DFT results

HSE06 gives Cd6TiO8 (Fm-3m, #225) (external pressure of 4 GPa) a calculated smallest direct gap of 1.730 eV and a hole mass (harmonic mean over directions) of 0.819 m_e.

mTASK gives C10H4Cl2N2S (P-1, #2) (external pressure of 1.5 GPa) a calculated smallest direct gap of 1.945 eV.